Simulation summary

With r2SCAN meta-GGA, we obtain for Zn2Ga4Se5S3 (P21, #4) a formation energy of -0.8 eV per atom. Calculations on Co3Ga (P63/mmc, #194) with r2SCAN meta-GGA yield a formation energy of 0.0 eV per atom. With HSE06 hybrid DFT, we obtain for Mg7Ni4V3O16 (P2/m, #10) a formation energy of -2.4 eV per atom. Calculations on Ra2CeOsO6 (R-3m) with r2SCAN meta-GGA yield a formation energy of -2.6 eV per atom. With r²SCAN+rVV10, we obtain for KGaSiTe4 (P4/nbm, #125) a formation energy of -0.5 eV per atom. With r2SCAN meta-GGA, we obtain for ThO (Fm-3m) a formation energy of -2.8 eV per atom. With r2SCAN meta-GGA, we obtain for BiSc(BO3)2 (R-3, #148) a formation energy of -2.6 eV per atom. Calculations on ZrRh2SnSb2 (P-4m2, #115) with r²SCAN+rVV10 yield a formation energy of -0.7 eV per atom. With r²SCAN+rVV10, we obtain for Bi7RuO8(NO3)8 (P2, #3) a formation energy of -0.7 eV per atom. With r²SCAN+rVV10, we obtain for CsGaSb4Si2Se12 (P-42c, #112) a formation energy of -0.5 eV per atom. Calculations on Cs7Sc15S24 (P-31m, #162) with r²SCAN+rVV10 yield a formation energy of -2.1 eV per atom. Calculations on orthorhombic antiperovskite Ba3SiO with r²SCAN+rVV10 yield a formation energy of -1.3 eV per atom. Calculations on LiRh2O4 (P2/m, #10) with r²SCANh yield a formation energy of -1.2 eV per atom. Calculations on Na7Bi3Nb4O21 (R3, #146) with r2SCAN meta-GGA yield a formation energy of -2.1 eV per atom. With r²SCAN+rVV10, we obtain for Ba2SrAs2 (P21/c) a formation energy of -1.3 eV per atom. Calculations on Ba8Fe3GaS16 (Pm, #6) with r²SCAN+rVV10 yield a formation energy of -1.6 eV per atom. Calculations on Ag2TiS3 (Cmce, #64) with r²SCAN+rVV10 yield a formation energy of -0.8 eV per atom. With r2SCAN meta-GGA, we obtain for Na5Y4Si4O17 (I-4, #82) a formation energy of -3.1 eV per atom. Calculations on AgZnF4 (P21/c, #14) with r2SCAN meta-GGA yield a formation energy of -1.9 eV per atom. With r2SCAN meta-GGA, we obtain for Sc13Zr3N16 (I4/mmm, #139) (non-spin-polarized) a formation energy of -2.2 eV per atom. With r2SCAN meta-GGA, we obtain for KCuZrTeSe2 (Pnma, #62) a formation energy of -1.2 eV per atom. With r²SCAN+rVV10, we obtain for Sr8ON4 (F-43m, #216) a formation energy of -1.0 eV per atom. Calculations on CuUVO6 (P21/c, #14) with r2SCAN meta-GGA yield a formation energy of -2.5 eV per atom. Calculations on InGaAl2P4 (Pmn21) with r2SCAN meta-GGA yield a formation energy of -0.6 eV per atom. With r2SCAN meta-GGA, we obtain for HfZr2TiSi6Se2 (Amm2, #38) a formation energy of -0.9 eV per atom. Calculations on W5N6 (P63/mcm, #193) with r²SCAN+rVV10 yield a formation energy of -0.6 eV per atom. Calculations on Ni2GeP (Pbca) with r2SCAN meta-GGA yield a formation energy of -0.4 eV per atom. With HSE06+D3, we obtain for Al2CTe (I-42d, #122) a formation energy of -0.2 eV per atom. Calculations on Li3YGa2O6 (P-31m, #162) with r²SCAN+rVV10 yield a formation energy of -2.3 eV per atom. Calculations on W9As (P4/nmm, #129) with r2SCAN meta-GGA yield a formation energy of 0.0 eV per atom. Calculations on RbBaScMoO6 (F-43m, #216) with r2SCAN meta-GGA yield a formation energy of -2.8 eV per atom. Calculations on SbTe2 (C2/m, #12) with r²SCAN+rVV10 yield a formation energy of -0.1 eV per atom.